Compound & Space group & Functional & Result \\
\hline
Na$_{2}$HfSnSe$_{4}$ & P2/m, monoclinic & r2SCAN+rVV10 & Bader partial charge averaged over Na sites 0.86 e; Bader partial charge averaged over Hf sites 2.08 e; Bader partial charge averaged over Sn sites 0.99 e; Bader partial charge averaged over Se sites -1.20 e \\
Sc$_{4}$CAs & C2/c, monoclinic & r²SCAN & Bader partial charge averaged over Sc sites 1.19 e; Bader partial charge averaged over C sites -2.48 e; Bader partial charge averaged over As sites -2.29 e \\
ZnCeCs2O4 & I-4, #82 & r²SCAN & Bader partial charge averaged over Cs sites 0.83 e; Bader partial charge averaged over Ce sites 2.21 e; Bader partial charge averaged over Zn sites 1.28 e; Bader partial charge averaged over O sites -1.29 e \\
KAlF$_{4}$ (potassium tetrafluoroaluminate) & P4/mmm, tetragonal & r²SCAN & Bader partial charge averaged over K sites 0.92 e; Bader partial charge averaged over Al sites 2.65 e; Bader partial charge averaged over F sites -0.89 e \\
Ac$_{2}$BiH$_{3}$ & C2/m, monoclinic & r²SCAN & Bader partial charge averaged over Ac sites 1.86 e; Bader partial charge averaged over Bi sites -1.62 e; Bader partial charge averaged over H sites -0.70 e \\
Li$_{5}$Ni$_{4}$MnO$_{10}$ & P$\bar{1}$, triclinic & r2SCAN+U & Bader partial charge averaged over Li sites 0.90 e; Bader partial charge averaged over Ni sites 1.39 e; Bader partial charge averaged over Mn sites 1.98 e; Bader partial charge averaged over O sites -1.21 e \\
YAu$_{3}$Al$_{3}$ & P2$_{1}$/m, monoclinic & r²SCAN & Bader partial charge averaged over Y sites 1.73 e; Bader partial charge averaged over Au sites -2.25 e; Bader partial charge averaged over Al sites 1.67 e \\
Zr3Zn5 & Cmmm & r²SCAN & Bader partial charge averaged over Zr sites 1.21 e; Bader partial charge averaged over Zn sites -0.73 e \\
Bi$_{2}$MgF$_{12}$ & P$\bar{1}$, triclinic & r2SCAN+rVV10 & Bader partial charge averaged over Bi sites 3.03 e; Bader partial charge averaged over Mg sites 1.81 e; Bader partial charge averaged over F sites -0.65 e \\
CsNdTe$_{2}$ & R$\bar{3}$m, rhombohedral & r2SCAN+rVV10 & Bader partial charge averaged over Cs sites 0.76 e; Bader partial charge averaged over Nd sites 1.79 e; Bader partial charge averaged over Te sites -1.27 e \\
CoTi$_{3}$V$_{2}$(PO$_{4}$)$_{6}$ & P1, triclinic & r2SCAN+U & Bader partial charge averaged over Co sites 1.53 e; Bader partial charge averaged over Ti sites 2.47 e; Bader partial charge averaged over V sites 1.66 e; Bader partial charge averaged over P sites 3.90 e; Bader partial charge averaged over O sites -1.49 e \\
Cr$_{5}$SnSe$_{8}$ & Cm, monoclinic & r²SCAN & Bader partial charge averaged over Cr sites 1.22 e; Bader partial charge averaged over Sn sites 0.90 e; Bader partial charge averaged over Se sites -0.88 e \\
LaSnBr$_{5}$ & P2$_{1}$/m, monoclinic & r2SCAN+rVV10 & Bader partial charge averaged over La sites 1.99 e; Bader partial charge averaged over Sn sites 1.19 e; Bader partial charge averaged over Br sites -0.64 e \\
RbVS$_{2}$ & C2/c, monoclinic & r2SCAN+rVV10 & Bader partial charge averaged over Rb sites 0.84 e; Bader partial charge averaged over V sites 1.39 e; Bader partial charge averaged over S sites -1.11 e \\
Cs$_{2}$V$_{3}$O$_{8}$ & P4bm, tetragonal & r2SCAN+U & Bader partial charge averaged over Cs sites 0.90 e; Bader partial charge averaged over V sites 2.23 e; Bader partial charge averaged over O sites -1.06 e \\
Co8PrP5 & Pmmn, #59 & r²SCAN & Bader partial charge averaged over Pr sites 1.59 e; Bader partial charge averaged over Co sites 0.17 e; Bader partial charge averaged over P sites -0.59 e \\